Pd3Se4 [C2/m, No. 12], -1% [100] uniaxial strain; DFT (r2SCAN); longest center-to-vertex distance in the Pd coordination polyhedron 2.932 angstrom
scheelite-type LuVO4, -0.8% biaxial strain parallel to (001); hybrid DFT (HSE06); calculated lowest direct bandgap 4.323 eV; hole conductivity effective mass (directional harmonic mean) 2.167 mₑ; energy difference ΔE with respect to the unstrained lattice 1.509 meV/atom; average in-plane stress (tensile positive) -2.519 GPa [expt.: unstrained LuVO4 (I41/amd): band gap = 3.8 eV (single crystal)]
V6Pt7 [R-3m, No. 166]; optB86b-vdW+SOC; mean density of states in a window of roughly ±0.4 eV centred on EF 1.036 states/eV per atom; highest spin moment of any atom 1.851 μ_B; maximum absolute local orbital moment 0.077 μ_B
CaMn2O5 [Pmmn, No. 59], +1% [001] uniaxial strain; DFT-PBEsol; atomic volume 10.4 Å³/atom
SrY2F8 [P4/mmm, No. 123]; hybrid DFT (HSE06) (remark: doubtful); hole conductivity effective mass (directional harmonic mean) 2.684 mₑ
TlHgF3 [Pm-3m, No. 221]; DFT (r2SCAN) (remark: doubtful); hole conductivity effective mass (directional harmonic mean) 0.837 mₑ
Sr4SbPBr2 [P21/m]; DFT (r2SCAN); hole conductivity effective mass (directional harmonic mean) 0.643 mₑ
CaCdOS [P63mc, No. 186], under uniaxial strain of +1.5% in the [0001] direction, other dimensions fixed; hybrid DFT (HSE06); calculated lowest direct bandgap 2.740 eV